Computed values

A surface Si atom (bonded to Cl and Ge, and to 2 O of the adsorbate; 1.2 Å below the adsorbate-free surface's top heavy atom) beside reacted O3 (split into 2 × O (on Si) and O (on Ge and Si)) on Si0.5Ge0.5(100)-(2×1), with one Cl on each dimer atom (coverage 0.82 per nm²) was studied in r2SCAN+rVV10 (remark: one random arrangement of the alloy; other products may be lower), where its internuclear distance of the silicon-chlorine bond equals 2.02 angstrom, its internuclear distance of the silicon-germanium bond equals 2.41 angstrom, its d_min(Si_surf–O_ads) equals 1.61 angstrom and its longest Si–O(ads) bond length equals 1.62 angstrom. A Si atom (in ClSi; bonded to Cl, and to 4 Ta of the surface) of reacted Si2Cl6 (split into ClSi (on Ta), 5 × Cl (on Ta) and Si (on Ta)) on bare Ta(110) (coverage 0.81 per nm²) was studied in r2SCAN+rVV10 (remark: other products may be lower), where its internuclear distance of the silicon-chlorine bond equals 2.07 angstrom, its min. Si-Ta bond length (to surface) equals 2.49 angstrom, its longest Si–Ta(surf) bond length equals 2.84 angstrom and its Δz above the uppermost heavy atom of the adsorbate-free surface equals 1.8 angstrom.